bare Cu(111), surface Cu atom (bonded to 9 Cu, and to O of the adsorbate; 0.1 Å above the adsorbate-free surface's top heavy atom; one of 4 alike) beside intact adsorbed Sn(OMe)4, coverage 1.14 per nm² by RPBE ΔSCF on r2SCAN+rVV10 geometries (remark: its lab check passed, but had no case like this; partly dissociated, with a bond stretched by over 18%) -> core-level Cu 2p3/2 binding energy (from the Fermi level, calibrated to one measured line) 932.41 eV, core-level Cu 2p3/2 binding-energy shift (relative to the substrate's own line) -0.40 eV